First-principles data

Mn<sub>4</sub>Si<sub>7</sub> (P-4c2); r²SCAN shifted to the HSE06 gap; calculated onset–gap separation (E<sub>onset</sub> − E<sub>gap</sub>): 0.44 eV; direct absorption edge (α = 10 μm⁻¹): 1.46 eV; linear absorption coefficient (direct transitions, 589 nm): 62 per μm; photovoltaic efficiency limit of a 0.5 μm film from direct optical transitions: 20.0 %